{"compound": "YPdZnGa2", "space_group": "I-4m2, No. 119", "method": "r²SCAN", "cell volume per atom [Å³/atom]": 18}
{"compound": "ZrTiGe", "space_group": "I4/mmm", "method": "PBEsol+DMFT", "computed energy gap [eV]": 0.0}
{"compound": "Sc2S", "space_group": "P4/nmm", "system": "+1.5% biaxial strain in the (100) plane, other dimensions held", "method": "r2SCAN+D3(BJ)", "density of states within about 0.2 eV of the Fermi energy [states/eV per atom]": 0.715, "energy relative to the unstrained structure [meV per atom]": 4.958, "average in-plane stress (tensile positive) [GPa]": 2.525}
{"compound": "Ga4AlN4As", "space_group": "I-4m2, No. 119", "system": "at 10 GPa", "method": "LDA", "density of states within about 0.2 eV of the Fermi energy [states/eV per atom]": 0.081}
{"compound": "AlPS2Se2", "space_group": "C2, No. 5", "method": "r²SCAN", "remark": "without LO-TO splitting", "highest-frequency Γ mode without LO–TO splitting [cm⁻¹]": 532}
{"compound": "PdAgC2", "space_group": "R-3m, No. 166", "method": "GGA-PBEsol", "remark": "without LO-TO splitting", "highest-frequency Γ mode without LO–TO splitting [cm⁻¹]": 683}
{"compound": "TiRuNiZn", "space_group": "Pmmm, No. 47", "method": "r²SCAN", "density of states within about 0.2 eV of the Fermi energy [states/eV per atom]": 0.234, "average Fermi velocity [10⁵ m/s]": 3.736, "intraband plasma frequency ω_p (isotropic average) [eV]": 2.832, "directionally averaged resistivity–mean free path product [10⁻¹⁶ Ω m²]": 29.24}
{"compound": "SrAlPdGe2", "space_group": "I-4m2, No. 119", "method": "HSE", "cell volume per atom [Å³/atom]": 20}
{"compound": "CsAlF4", "space_group": "P4/mmm, No. 123", "method": "r2SCAN+D4", "static ε_r": 6}
{"compound": "K2HgSnSe4", "space_group": "I-42m, No. 121", "system": "-1.5% biaxial strain in the (001) plane", "method": "HSE", "computed energy gap [eV]": 2.4, "observed": "unstrained K2HgSnSe4 (tetragonal): band gap = 2.01 eV"}
{"compound": "CuPdAs", "space_group": "F-43m, No. 216", "method": "GGA-PBEsol", "E_f [eV/atom]": -0.1}
{"compound": "MnVCo6Ga4", "space_group": "C2/m, No. 12", "method": "PBEsol+SOC", "density of states within about 0.4 eV of the Fermi energy [states/eV per atom]": 0.670, "maximum local spin moment [μ_B]": 2.973, "maximum absolute site-resolved orbital moment m_orb [μ_B]": 0.021}
{"compound": "Ta2InC", "space_group": "R3m, No. 160", "method": "r2SCAN+rVV10", "E_f [eV/atom]": -0.5}
{"compound": "In3Ga2P2Sb3", "space_group": "C2", "system": "-0.8% biaxial strain in the (010) plane", "method": "r²SCAN", "energy relative to the unstrained structure [meV per atom]": 0.988, "average in-plane stress (tensile positive) [GPa]": -0.701}
{"compound": "HfPdGe", "space_group": "F-43m, No. 216", "system": "on the lattice of TiPdGe", "method": "GGA-PBEsol", "mean nearest-neighbor separation [Å]": 2.548, "avg. NN distance at the Hf site (4 neighbors) [Å]": 2.548}
{"compound": "Y2OH4", "space_group": "R-3m, No. 166", "method": "MACE-MPA-0 (machine-learned potential)", "C44 [GPa]": 54.15, "VRH Poisson's ratio": 0.248, "speed of sound (longitudinal, polycrystalline) [km/s]": 6.445, "isotropic aggregate V_S [km/s]": 3.731, "elastic Debye temperature θ_D [K]": 573.4}
{"compound": "GeSi2", "space_group": "C2/m, No. 12", "method": "r²SCAN", "remark": "without LO-TO splitting", "highest-frequency Γ mode without LO–TO splitting [cm⁻¹]": 508}
{"compound": "SrWF6", "space_group": "P312, No. 149", "method": "GGA-PBEsol", "bulk elastic modulus [GPa]": 28}
{"compound": "ordered LaIn0.5Ga0.5", "space_group": "Fm-3m, No. 225", "method": "r²SCAN", "E_f [eV/atom]": -0.6}
{"compound": "CoBiS", "space_group": "Pmn21, No. 31", "method": "HSE", "remark": "doubtful", "computed energy gap [eV]": 0.2}
{"compound": "RbScO2", "space_group": "P63/mmc, No. 194", "system": "at 4.5 GPa", "method": "GGA-PBEsol", "min. optical phonon freq. at Γ (imag. as negative) [cm⁻¹]": 76.62}
{"compound": "HgSb2Se2Cl2", "space_group": "C2/m", "system": "+0.8% biaxial strain in the (001) plane", "method": "r²SCAN", "min. optical phonon freq. at Γ (imag. as negative) [cm⁻¹]": -34.81}
{"compound": "AuSnSb2", "space_group": "Cmmm, No. 65", "method": "HISS", "computed energy gap [eV]": 0.0}
{"compound": "Mo4ZnGaC2", "space_group": "P-6m2", "method": "HSE", "E_f [eV/atom]": -0.1}